{"compound": "Pb6S3SeTe2", "space_group": "No. 12", "system": "under uniaxial strain of +0.8% in the [100] direction", "method": "GGA-PBE", "maximum first-shell Te–neighbour separation r_max [Å]": 3.257, "mean ε_trans [%]": -0.259}
{"compound": "Sn2BiSb3Te8", "space_group": "No. 8", "system": "(100) biaxial strain, ε = +0.75%", "method": "rev-vdW-DF2", "maximum first-shell Te–neighbour separation r_max [Å]": 3.255, "out-of-plane strain normal to (100) [%]": -0.822}
{"compound": "ordered In2S1.5Te1.5", "space_group": "No. 12", "system": "(100) biaxial strain, ε = -2%", "method": "r2SCAN+rVV10", "maximum first-shell Te–neighbour separation r_max [Å]": 3.066, "out-of-plane strain normal to (100) [%]": 2.001}
{"compound": "CdIn2Se2Te2", "space_group": "C2", "system": "+1.5% uniaxial strain along [100]", "method": "GGA-PBE", "maximum first-shell Te–neighbour separation r_max [Å]": 2.858, "mean ε_trans [%]": -0.381}